At the DFT (r2SCAN) level, CaSi2 on Ge(111) shows an interface energy of -0.435 J/m². According to DFT (r2SCAN), N₄TiW₃ (Pm3̄m, cubic) has a strain at the best match to AlN(0001) that keeps its symmetry of 2.1 %, a smallest cell that fits AlN(0001) within 2% of 226 Å², a strain at the best simple match to AlN(0001) that keeps its symmetry of 2.1 % and a strain at the best simple match to AlN(0001) of 2.1 %. According to r2SCAN+rVV10, P-6m2 WN(10-10) on I-4 InPS4(100) has a shortest distance across of 3.09 Å and an interface dipole of 0.204 eV. At the r2SCAN+rVV10 level, monoclinic As₂Te₃(201) with a cubic Sc₃InN(100) overlayer shows a shortest distance across of 2.61 Å and an interface dipole of -1.32 eV. At the r2SCAN+rVV10 with HSE06 band edges level, a monoclinic AlGa₃N₄(010) [wurtzite (11-20)]/monoclinic Ta₂O₅(110) junction shows a valence offset (film less substrate) of 1.54 eV and a conduction offset (film less substrate) of 0.586 eV. According to r2SCAN+rVV10 with HSE06 band edges, β-Mo₂N(101) deposited on monoclinic ScAl₃N₄(010) [wurtzite (11-20)] (remark: this method failed a lab check: a barrier's change between two metals on one substrate) has an electron barrier of 2.14 eV and a hole barrier of 2.90 eV. At the r2SCAN+rVV10 with HSE06 band edges level, a rhombohedral TlSbTe₂(0001)/SiO₂(100) (P4₃2₁2) junction shows a valence offset (film less substrate) of 3.97 eV and a conduction offset (film less substrate) of -3.50 eV. At the r2SCAN+rVV10 with HSE06 band edges level, fcc Ag(111) deposited on cubic Rb₂PtCl₆(111), coincidence cell 3 (remark: this method failed a lab check: a barrier's change between two metals on one substrate) shows an electron barrier of 0.713 eV and a hole barrier of 2.30 eV. According to r2SCAN+rVV10 with HSE06 band edges, a SiO₂(001) (P4₁2₁2)/α-Cr₂O₃(101̄1) junction, coincidence cell 2 has a valence offset (film less substrate) of -1.64 eV and a conduction offset (film less substrate) of 1.37 eV. At the DFT (r2SCAN) level, La₂MgNi₁₆(022̄1) (R3m, rhombohedral) shows a surface energy of 1.9 J/m2. According to r2SCAN+rVV10 with HSE06 band edges, an In2Se3-tet/MoₓW₁₋ₓTe₂ (x = 0.5) van der Waals heterostructure has an electron barrier from the lower sheet into the upper of -0.331 eV. According to r2SCAN+rVV10 with HSE06 band edges, 1L TiS₃ supported on VSe₂ (remark: this method failed a lab check: a barrier's change between two contacts, against spectra) has an electron barrier of 0.504 eV and a hole barrier of 0.612 eV.